Calculated properties

With rev-vdW-DF2, we obtain for a two-dimensional (2D) nanosheet of PbZnSe₂ (two layers, parallel, Se over Se) an a-axis length of 4.033 Å, an average nearest-neighbor distance ⟨dNN⟩ of 2.585 Å, a height difference Δz between the highest and lowest atoms of 12.81 Å and an interlayer separation d (center to center) of 7.864 Å.
With DFT-r2SCAN, we obtain for Ta₂NiRh (space group Pmm2) (3 + 3 superlattice) a density of states within about 0.4 eV of the Fermi energy of 0.894 states/eV per atom.
With DFT-r2SCAN, we obtain for SnGeO4 (space group Cmmm) an electron effective mass of 0.22 m_e.
With DFT-PBEsol, we obtain for Sr₄Pt₂AuZn (space group P6̄m2) a density of states within about 0.4 eV of the Fermi energy of 0.608 states/eV per atom.
With DFT-r2SCAN, we obtain for B2 MoW (1 + 1 superlattice) a crystallographic density Dx of 14.74 g/cm^3, an average nearest-neighbor distance ⟨dNN⟩ of 2.736 Å, an a-axis length of 3.159 Å, a W–neighbour distance averaged over the 8 closest atoms of 2.736 Å and a Mo–neighbour distance averaged over the 8 closest atoms of 2.736 Å.
When CdO (Fm-3m) is measured, the refractive index is 2.49 (monteponite (halite type), at 589 nm). Calculations on CdO (space group Fm3̄m) with r²SCAN+D3(BJ) yield an onset energy of strong light absorption (abs. coeff. 10/μm) of 2.301 eV, a reflectivity at 589 nm of 19.88 %, an optical constant n at 589 nm of 2.538, an extinction coefficient k at 589 nm of 0.391, an optical constant n at 193 nm of 1.971 and an extinction coefficient k at 193 nm of 0.695.
With MACE-MPA-0 (machine-learned potential), we obtain for Hf2CTe (space group R3m) a volume of 17.3 Å³/atom.
With DFT-PBEsol, we obtain for WV4Al (space group F-43m) a ΔEf of 0.01 eV atom⁻¹.